DFT results

At the r²SCAN level, ZrRh6Al5 (Cmmm) shows a Re(ε) at 633 nm of 3.5 and an imaginary permittivity ε″ at 633 nm of 17. According to r²SCAN, AuGe (No. 70) has a Re(ε) at 633 nm of -24 and an imaginary permittivity ε″ at 633 nm of 22. According to r²SCAN, NbRuPd2 (P4/mmm) has a Re(ε) at 633 nm of -3.5 and an imaginary permittivity ε″ at 633 nm of 44. According to r²SCAN, AlOs3Si2 (No. 123) has a Re(ε) at 633 nm of 3.8 and an imaginary permittivity ε″ at 633 nm of 2.1. According to r²SCAN, IrRhCr2 (No. 65) has a Re(ε) at 633 nm of -7.0 and an imaginary permittivity ε″ at 633 nm of 25. At the r²SCAN level, NiMoNb6 (No. 139) shows a Re(ε) at 633 nm of -12 and an imaginary permittivity ε″ at 633 nm of 30. According to r²SCAN, Sn2ZnCuBa (No. 119) has a Re(ε) at 633 nm of 6.6 and an imaginary permittivity ε″ at 633 nm of 17. According to r²SCAN, Ni9TaTi2 (No. 123) has a Re(ε) at 633 nm of 8.8 and an imaginary permittivity ε″ at 633 nm of 60. According to r²SCAN+rVV10, Ag2InSnTe4 (I-42m) has a Re(ε) at 633 nm of 8.0 and an imaginary permittivity ε″ at 633 nm of 3.5. According to r²SCAN, Au4Pd5Ti (No. 12) has a Re(ε) at 633 nm of -14 and an imaginary permittivity ε″ at 633 nm of 24. According to r²SCAN, Hf3Ni4P4 (Immm) has a Re(ε) at 633 nm of 3.6 and an imaginary permittivity ε″ at 633 nm of 17. At the r²SCAN level, MgPt2Si2 (C2/m) shows a Re(ε) at 633 nm of 4.1 and an imaginary permittivity ε″ at 633 nm of 15.